Task: estimate the rev-vdW-DF2 result for ScOI in Pmmn, no. 59.
Answer: magnetic moment 0.0 μB/atom

Q: What does HSE06 give for Nd3Cu2Hf(PO4)(SO4)3(TeO3)4 in P1, no. 1 (remark: 4f levels left out)?
A: The calculated band gap is 4.1 eV.